First-principles data

With WC, we obtain for Ag2Li4BiSb (P4/nmm) (+1% uniaxial strain along [100]) a density of states within about 0.4 eV of the Fermi energy of 0.178 states/eV per atom.

Calculations on Mg2CdAsP (Pmm2) (-3.6% uniaxial strain along [010]) with PBE (remark: doubtful: the average over energy may be far from the value at the Fermi level itself, and can even change the other way) yield a density of states within about 0.4 eV of the Fermi energy of 0.144 states/eV per atom.

Calculations on TaVN2 (P-6) (+1.5% uniaxial strain along [1-100]) with PBE yield a density of states within about 0.4 eV of the Fermi energy of 0.249 states/eV per atom, a ΔE vs. the undeformed cell of 2.786 meV/atom and a uniaxial stress (tension positive) of 5.700 GPa.

Calculations on Ta₂N₂PCl (Pc) with optB88-vdW yield a density of states within about 0.4 eV of the Fermi energy of 0.277 states/eV per atom.

Calculations on TiNb₅W₂C₄ (Pm) (-0.8% [001] uniaxial strain) with AM05 yield a density of states within about 0.4 eV of the Fermi energy of 0.427 states/eV per atom, a ΔE vs. the undeformed cell of 0.989 meV/atom and a uniaxial stress (tension positive) of -2.818 GPa.

Calculations on ordered W₀.₃₇₅Mo₀.₆₂₅N (C2/m) with r2SCAN yield a density of states within about 0.4 eV of the Fermi energy of 0.427 states/eV per atom.

Calculations on Al₂B₄N₅As (P3m1) with PBE+D3(BJ) yield a density of states within about 0.4 eV of the Fermi energy of 0.153 states/eV per atom.

Calculations on Co₃In₂Te₂ (R3̄m) (spin-polarized, FM) with PBEsol yield a density of states within about 0.4 eV of the Fermi energy of 0.962 states/eV per atom, a spin polarisation in the vicinity of the Fermi level of -42.33 % and a highest spin magnetic moment among all atomic sites of 0.744 Bohr magnetons.

With r2SCAN, we obtain for Ir₄CoCu₄Al₇ (Cmm2) (-2.25% biaxial strain parallel to (100)) a density of states within about 0.4 eV of the Fermi energy of 0.244 states/eV per atom, a spin polarisation in the vicinity of the Fermi level of -27.25 % and a highest spin magnetic moment among all atomic sites of 2.205 Bohr magnetons.

Calculations on MnS₂ (manganese disulfide) (Pa3̄) (-2.25% [111] uniaxial strain) with LAK yield a density of states within about 0.4 eV of the Fermi energy of 0.281 states/eV per atom, a spin polarisation in the vicinity of the Fermi level of -97.51 % and a highest spin magnetic moment among all atomic sites of 1.186 Bohr magnetons. Experimentally, unstrained MnS2 (pyrite, Pa-3) has an ordered moment of 5 μB (for Mn).

Calculations on NbTiAl₁₀ (R3̄) with PBEsol yield a density of states within about 0.4 eV of the Fermi energy of 0.470 states/eV per atom.

With rVV10, we obtain for VSTe (P3m1) (lattice fixed to that of HfSTe) a density of states within about 0.4 eV of the Fermi energy of 0.918 states/eV per atom, a spin polarisation in the vicinity of the Fermi level of 74.68 % and a highest spin magnetic moment among all atomic sites of 1.447 Bohr magnetons.